First-principles data

Within HSE06, an N dangling bond (backed by three Ga) with added H near the interface of SiO2 on GaN(1-100) (0.9 Å into the GaN from interface 2) (remark: one site in one model) is found to have a net spin moment (charge state 0) of 0.00 μB.
an O vacancy with added H and F near the interface of amorphous Al2O3 on amorphous InGaZn4O7 (0.2 Å into the amorphous Al2O3 from interface 1) was studied in HSE06 (remark: one site in one model), where its net spin moment (charge state +1) equals 1 μB and its largest Hirshfeld spin of one atom, on H (charge state +1) equals 0.33 μB.
Within HSE06, interstitial H near the interface of pseudomorphic Al0.25Ga0.75N on GaN(0001) (0.1 Å into the Al0.25Ga0.75N from interface 2, the N face, (000-1), of GaN against Al0.25Ga0.75N, bonded to 1 Ga + 1 N at charge +1, bonded to 1 Al + 2 Ga at charge -1) (remark: one site in one model) is found to have a net spin moment (charge state +1) of 0.00 μB, a length of the H atom's shortest bond, to N (charge state +1) of 1.004 Å and an intrinsic atomic orbital (IAO) charge of the H atom (charge state +1) of 0.24 e.
Within HSE06, an O vacancy near the interface of amorphous SiO2 on amorphous InGaZnO4 (model 2) (2.1 Å into the amorphous InGaZnO4 from interface 2, at a site bonded to 1 Ga + 2 In + 1 Zn) (remark: one site in one model) is found to have a net spin moment (charge state 0) of 0.00 μB and a shortest distance across the vacancy, Ga-Zn (charge state 0) of 2.94 Å.
a Si dangling bond (backed by three Si) near the interface of ZrO2/SiO2 on Si(001) (0.7 Å into the Si from interface 4, the lower (001) face of Si against SiO2) was studied in HSE06 (remark: one site in one model), where its net spin moment (charge state +1) equals 0.00 μB, its length of the Si atom's shortest bond, to Si (charge state +1) equals 2.282 Å and its intrinsic atomic orbital (IAO) charge of the Si atom (charge state +1) equals 0.21 e.
Within HSE06, free-standing 2H-MoS₂ monolayer with Cr at the S site (remark: such sites, shapes and spins missed their lab check) is found to have a net spin moment (charge +1) of 5 μB, a distance from the Cr atom to its nearest neighbour, Mo (charge +1) of 2.88 Å, a Bader charge of the Cr atom (charge +1) of 0.75 e, a distance from the Cr atom to its nearest neighbour, Mo (charge 0) of 2.77 Å, a Bader charge of the Cr atom (charge 0) of 0.73 e and a distance from the Cr atom to its nearest neighbour, Mo (charge -1) of 2.74 Å.
Within HSE06, an O vacancy near the interface of orthorhombic Hf₀.₅Zr₀.₅O₂(100) on amorphous SiO₂ (in orthorhombic Hf₀.₅Zr₀.₅O₂, 4.5 Å from interface 2, at a mixed 1Hf/2Zr coordinated site) (remark: one site in one model) is found to have a net spin moment (charge state 0) of 0.00 μB and a shortest distance across the vacancy, Hf-Zr (charge state 0) of 3.44 Å.
Within HSE06, isolated Ni adatom on an unsupported hBN monolayer (remark: such sites, shapes and spins missed their lab check) is found to have a net spin moment (charge -1) of 1 μB, a distance from the Ni atom to its nearest neighbour, B (charge -1) of 2.15 Å and a Bader charge of the Ni atom (charge -1) of -0.45 e.
Within rev-vdW-DF2 on r²SCAN+rVV10 geometries, a single chlorine atom on a perfect, unsupported hexagonal SiO₂ double layer (at the transition state for permeation) is found to have a net spin moment of 1 μB.
Within HSE06, an O vacancy with 2 neighboring O replaced by 2 N, near the a-Al₂O₃/a-InGaZnO₄ interface (0.7 Å into the a-InGaZnO₄ from interface 2) (remark: one site in one model) is found to have a net spin moment (charge state +4) of 0.00 μB.
an N vacancy near the interface of a Si₃N₄ layer on the polar faces of Al₀.₂₅Ga₀.₇₅N (1.2 Å into the amorphous Si3N4 from interface 1, the metal face, (0001), of Al0.25Ga0.75N against Si3N4, at a site bonded to 1 Ga + 2 Si) was studied in HSE06 (remark: one site in one model), where its net spin moment (charge state +2) equals 1 μB, its shortest distance across the vacancy, Si-Ga (charge state +2) equals 2.97 Å and its largest Hirshfeld spin of one atom, on Si (charge state +2) equals 0.34 μB.
one H atom on free-standing pristine monolayer h-BN (where it lands) was studied in RPBE-D3(0) on r²SCAN+rVV10 geometries, where its net spin moment equals 1 μB.
near-interfacial V_O in an amorphous Al₂O₃/InGa₃Zn₂O₈ bilayer, both layers amorphous (a-Al₂O₃ side, 0.4 Å from interface 2, local coordination 2 Al + 1 Ga + 1 In) was studied in HSE06 (remark: one site in one model), where its net spin moment (charge state +2) equals 0.00 μB and its shortest distance across the vacancy, Ga-In (charge state +2) equals 3.49 Å.
Si_Ga in free-standing monolayer GaS was studied in HSE06 (remark: such sites, shapes and spins missed their lab check), where its net spin moment (charge -1) equals 0.0 μB, its distance from the Si atom to its nearest neighbour, S (charge -1) equals 2.22 Å and its Bader charge of the Si atom (charge -1) equals 0.83 e.
a Si dangling bond (backed by three O) with B in place of the Si near the interface of SiO2 on Si0.75Ge0.25(110) strained to Si (4.3 Å into the a-SiO₂ from interface 2) was studied in HSE06 (remark: one site in one model), where its net spin moment (charge state 0) equals 0.00 μB, its length of the B atom's shortest bond, to O (charge state 0) equals 1.35 Å and its intrinsic atomic orbital (IAO) charge of the B atom (charge state 0) equals 0.73 e.
an adatom of H on free-standing monolayer WSe2 (2H) under 4% biaxial tension was studied in HSE06 (remark: the same atoms are lower as another defect; such sites, shapes and spins missed their lab check), where its net spin moment (charge +1) equals 0.0 μB, its distance from the H atom to its nearest neighbour, W (charge +1) equals 1.71 Å, its height of the H atom above the sheet's outer atomic plane (charge +1) equals 0.15 Å, its Bader charge of the H atom (charge +1) equals -0.10 e, its net spin moment (charge 0) equals 1 μB and its distance from the H atom to its nearest neighbour, W (charge 0) equals 1.69 Å.
H_i near the pseudomorphic Si₀.₇₅Ge₀.₂₅/Si(001) interface (bonded to 2 Si (charge +1) or 1 Si (charge -1), 4.1 Å into Si from interface 1) was studied in HSE06 (remark: one site in one model), where its net spin moment (charge state -1) equals 0.00 μB, its length of the H atom's shortest bond, to Si (charge state -1) equals 1.714 Å and its intrinsic atomic orbital (IAO) charge of the H atom (charge state -1) equals -0.24 e.
Within HSE06, O vacancy decorated with 2 F atoms near the amorphous HfO₂/amorphous In₂O₃ interface (5.4 Å into the a-HfO₂ from interface 1) (remark: one site in one model) is found to have a net spin moment (charge state 0) of 0.00 μB.
Within HSE06+D3(BJ), a Se vacancy with added 2 H near the interface of amorphous HfO2 on monolayer WSe2 (distance to interface 1 = 1.6 Å, in 1L-WSe₂) (remark: one site in one model) is found to have a net spin moment (charge state -2) of 0.00 μB.
Within HSE06, an O vacancy near the interface of SiO2 on Si3N4 (0.2 Å into the amorphous Si3N4 from interface 1, at a site bonded to 2 Si) (remark: one site in one model; the defect moves or rebonds away from this site) is found to have a net spin moment (charge state +2) of 0.00 μB and a shortest distance across the vacancy, Si-Si (charge state +2) of 5.16 Å.
a Ge dangling bond (backed by two O and one Ge) with added H near the interface of GeO2 on Ge(001) (model 2) (1.2 Å into the a-GeO₂ from interface 1) was studied in HSE06 (remark: one site in one model), where its net spin moment (charge state 0) equals 0.00 μB.
a V_O–Y complex (2 Y in place of 2 Hf adjacent to the vacancy) near the HfO₂/InGaZnO₄ interface (both amorphous) (0.0 Å into the a-HfO₂ from interface 1) was studied in HSE06 (remark: one site in one model), where its net spin moment (charge state -2) equals 0.00 μB.
near-interfacial V_O in an amorphous HfO₂/In₃GaZn₂O₈ bilayer, both layers amorphous (distance to interface 2 = 2.8 Å, in a-In₃GaZn₂O₈, nearest neighbors 3 × In, 1 × Zn) was studied in HSE06 (remark: one site in one model), where its net spin moment (charge state 0) equals 0.00 μB and its shortest distance across the vacancy, In-In (charge state 0) equals 2.90 Å.
Al substitutional at the S site of freestanding single-layer 1T-SnS₂ was studied in HSE06 (remark: the same atoms are lower as another defect; such sites, shapes and spins missed their lab check), where its net spin moment (charge 0) equals 1 μB, its distance from the Al atom to its nearest neighbour, S (charge 0) equals 2.38 Å, its Bader charge of the Al atom (charge 0) equals 1.21 e, its net spin moment (charge -1) equals 0.0 μB, its distance from the Al atom to its nearest neighbour, S (charge -1) equals 2.46 Å and its height of the Al atom above the sheet's outer atomic plane (charge -1) equals 1.00 Å.
Within HSE06, an interface-adjacent As vacancy in the Al₂O₃/In₀.₅Ga₀.₅As(001) heterostructure with a cation-terminated In₀.₅Ga₀.₅As surface ((2 Ga, 2 In)-coordinated site in In₀.₅Ga₀.₅As, d = 1.9 Å from interface 2, lower cation-terminated (001) face in contact with Al₂O₃) (remark: one site in one model) is found to have a net spin moment (charge state -2) of 1 μB, a shortest distance across the vacancy, Ga-In (charge state -2) of 2.69 Å and a largest Hirshfeld spin of one atom, on Ga (charge state -2) of 0.18 μB.
an O vacancy near the interface of monoclinic HfO₂(001) on amorphous SiO₂ (d = 0.7 Å from interface 1 into the monoclinic HfO₂ layer, site with 2 Hf nearest neighbours) was studied in HSE06 (remark: one site in one model), where its net spin moment (charge state +1) equals 1 μB, its shortest distance across the vacancy, Hf-Hf (charge state +1) equals 3.63 Å and its largest Hirshfeld spin of one atom, on Hf (charge state +1) equals 0.38 μB.
intralayer S interstitial in free-standing monolayer 1T-PtS₂ was studied in HSE06 (remark: the same atoms are lower as another defect; the spin is unsure; such sites, shapes and spins missed their lab check), where its net spin moment (charge +2) equals 2 μB.
As substitutional at the Se site of freestanding single-layer 1T-PtSe₂ was studied in HSE06 (remark: such sites, shapes and spins missed their lab check), where its net spin moment (charge -1) equals 0.0 μB, its distance from the As atom to its nearest neighbour, Pt (charge -1) equals 2.48 Å and its Bader charge of the As atom (charge -1) equals 0.36 e.
free-standing 2H-MoSe₂ monolayer with P at the Se site was studied in HSE06 (remark: such sites, shapes and spins missed their lab check), where its net spin moment (charge +1) equals 0.0 μB, its distance from the P atom to its nearest neighbour, Mo (charge +1) equals 2.29 Å, its Bader charge of the P atom (charge +1) equals -0.35 e, its net spin moment (charge 0) equals 1 μB, its distance from the P atom to its nearest neighbour, Mo (charge 0) equals 2.36 Å and its Bader charge of the P atom (charge 0) equals -0.44 e.
Within HSE06, Ga_Te in free-standing monolayer GaTe (remark: the spin is unsure; such sites, shapes and spins missed their lab check) is found to have a net spin moment (charge +1) of 2 μB.
Within r²SCAN+rVV10, one He atom on free-standing monolayer 1T-HfS2 with one S vacancy in the upper face (in its physisorption well on the upper side) is found to have a net spin moment of 0.00 μB.
Within HSE06, a Si dangling bond (backed by two N and one O) near the interface of Si2N2O on Si(001) (3.5 Å into the amorphous Si2N2O from interface 1) (remark: one site in one model) is found to have a net spin moment (charge state 0) of 1 μB, a length of the Si atom's shortest bond, to O (charge state 0) of 1.637 Å, an intrinsic atomic orbital (IAO) charge of the Si atom (charge state 0) of 1.19 e and a largest Hirshfeld spin of one atom, on Si (charge state 0) of 0.64 μB.